With EAM (force field), we obtain for a (10-10) slab of hcp Cu (t_film = 8.7 Å) a surface energy of 1.25 J/m2. In the lab, Cu (Fm-3m) shows a mean surface energy of 1.65 J/m². With PBEsol, we obtain for a neutral Ba vacancy in Li4BaP2 (I41/amd) (28-atom cell) a total spin moment per cell of 2 Bohr magnetons and a max. atomic spin moment m_s of 0.118 Bohr magnetons. Calculations on Cd on the In site (Cd_In) (next to 4 P) in In2B2AsP3 (Pm) (doped with 25% cadmium) with r2SCAN yield a lattice parameter a of 6.338 angstrom, a cell length b of 3.643 angstrom, a unit cell dimension c of 6.748 angstrom, an average distance from the dopant site to its 4 nearest neighbors of 2.479 angstrom and a relative variation of the volume per atom of -2.069 %. Calculations on a (11-20) slab of ZnSiN2 (R3m) (t_film = 6.1 Å) with PBEsol yield a valence band maximum below the vacuum level of 5.70 eV. Calculations on a neutral missing Na atom (v_Na) (next to 4 Al, 1 Ge, 4 Na and 4 Si) in Na2Al2SiGe (P4mm) (24-atom simulation cell) with BLYP yield a mean density of states in a window of roughly ±0.4 eV centred on E_F of 0.171 states/eV per atom. With WC, we obtain for a (100) slab of LaRh2As2 (P4/nmm) (t_film = 8.7 Å) (remark: doubtful: it includes the strain energy of another functional's geometry) a surface energy of 1.20 J/m2. With PBE, we obtain for a (010) slab of Y2GaSn2As (Amm2) (t_film = 8.8 Å) an average distance from each atom to its closest neighbor of 3.000 angstrom, a film thickness measured between the outermost atomic centers of 6.811 angstrom and a smallest interatomic separation of 2.910 angstrom. With PBE, we obtain for a (110) slab of Ti2SiGe (P2/m) (t_film = 9.1 Å) a surface energy of 1.22 J/m2. Calculations on a (001) slab of clinopyroxene MgGeO3 (t_film = 5.1 Å) with PBEsol yield a surface energy of 1.17 J/m2. With r²SCAN+rVV10, we obtain for W2Te3S (Cm) (remark: doubtful: two programs disagree under rev-vdW-DF2) a hole effective mass (harmonic mean over directions) of 1.295 m₀. With PBEsol, we obtain for Si5C3Ge2 (Cm) (remark: doubtful: it relaxed to a cell whose proportions differ from the given one's by over 8%) a mean density of states in a window of roughly ±0.4 eV centred on E_F of 0.178 states/eV per atom. With HSEsol, we obtain for Hg substituting for Ga (site 5 of 5) in In2Ga5AlSe8 (P3m1) (1 in 20) (remark: doubtful) a total spin moment per cell of 0.500 Bohr magnetons and a max. atomic spin moment m_s of 0.058 Bohr magnetons. Calculations on a (110) slab of rock-salt PbTe (t_film = 4.6 Å) with PET-OMat-S (machine-learned potential) yield a surface energy of 0.15 J/m2. Calculations on a 2D sheet of HfSn2Te5Se with LDA (remark: doubtful: it includes the strain energy of another functional's geometry) yield an E_form of -0.30 eV/atom. Calculations on MoWCr2Si8 (P-1) with MACE-MPA-0 (machine-learned potential) yield an average volume per atom of 12.9 Å3/atom. Calculations on Bi on the Ge site (Bi_Ge) in GeHfO4 (P63mc) (1 in every 6 substituted) with HSE06@PBE yield a calculated widest gap in the density of states around E_F of 3.347 eV, a calculated HOMO-LUMO energy gap ΔE_HL of 1.524 eV, a total spin moment per cell of 1 Bohr magnetons and a max. atomic spin moment m_s of 0.152 Bohr magnetons. Calculations on CaSnTa2O7 (Imma) with PBEsol yield an electron effective mass of 0.79 m₀. With PBE, we obtain for PbGe3STeSe2 (Pm) (remark: doubtful: it includes the strain energy of another functional's geometry) an E_form of -0.24 eV/atom. Calculations on Na on the Zr site (Na_Zr) in ZrV2 (I41/amd) (doped at 1 in 8, biaxially strained by +2.4% in the (001) plane) with r2SCAN yield a mean density of states in a window of roughly ±0.4 eV centred on E_F of 1.436 states/eV per atom. Calculations on a (100) slab of In3PAsSb (Imm2) (t_film = 6.5 Å) with PBEsol yield a valence band maximum below the vacuum level of 4.68 eV. With PBEsol, we obtain for ScGaAlN3 (I4mm) an average volume per atom of 9.8 Å3/atom. Calculations on the (100) surface of ZrSiS (P4/nmm) (10.5 Å film) with PBE yield a workfunction of 4.60 eV. With r2SCAN, we obtain for a (11-20) slab of In2GaAlP4 (P3m1) (t_film = 10.1 Å) a surface energy of 0.67 J/m2. With WC, we obtain for a (11-20) slab of CuPt-ordered Ga2PAs (t_film = 6.0 Å) a valence band maximum below the vacuum level of 5.24 eV.